First-principles data

GGA-PBEsol run on In2Au2Pd [P-3m1, #164] finished: atomic volume = 20.0 Å^3/atom
GGA-PBEsol run on KLiHgSe2 [I-4m2] finished: Debye temperature from elastic constants = 158.2 K